DFT results

| Formula | Space group | Theory | Remark | Excess enthalpy over a mechanical mixture of C2 GeSiO4 and C2 GeSnO4 [meV per atom] |
|---|---|---|---|---|
| Ge2SnSiO8 | P1 | DFT-r2SCAN | doubtful: it includes the strain energy of another functional's geometry | -1.732 |